MgBi (space group R-3m) by r²SCAN -> average volume per atom 29.1 Å³ per atom
Li4ZnS3 (space group Imm2) by r²SCAN -> net magnetization 0.00 μB per atom
LuNi2Si2 (space group I4/mmm) by r²SCAN -> formation energy per atom -0.84 eV atom⁻¹
TiN: the TiN(001) surface with 2 O, 1 W and 3 H added, structure a3b458 by PBEsol -> energy difference ΔE with respect to the starting configuration 1.01 eV
Lu2PdAg (space group Fm-3m) by PBEsol -> density ρ 11.46 g/cm^3, total DOS at the Fermi energy 0.62 per eV per atom
GaN: the GaN(10−10) surface with 4 Mg added and 3 Ga removed, structure c26c65 by PBEsol -> energy difference ΔE with respect to the starting configuration 0.38 eV
Nb-doped MoTe2 (10^19.5 cm⁻³) grown at 650 °C with an anion share of 0.3 by HSE06 with PBEsol spin-orbit shift -> acceptor depth 0.108 eV
ZrNb (space group Pm-3m), (110) slab by r²SCAN -> work function Φ 4.10 eV
A-type dieuropium trioxide by r²SCAN -> highest magnetic moment on any atom 5.95 μB, saturation magnetic polarisation Js 1.95 T, energetic preference for ferromagnetism over the lowest-lying alternative ordering 1 meV per magnetic atom
SrAg2Si2 (space group I4/mmm) by PBE -> density ρ 5.82 g/cm^3, energy above the lowest-energy combination of other phases -20 meV per atom, atomization energy per atom 3.46 eV atom⁻¹, total DOS at the Fermi energy 0.30 per eV per atom; vs lab value: density = 5.94 g/cm³ (ThCr2Si2 type, X-ray density, X-ray diffraction)
Pt2Ge (space group I4/mmm) by r²SCAN -> net magnetization 0.00 μB per atom
Cu7Zn4S8 (space group R3m) by r²SCAN -> average volume per atom 16.9 Å³ per atom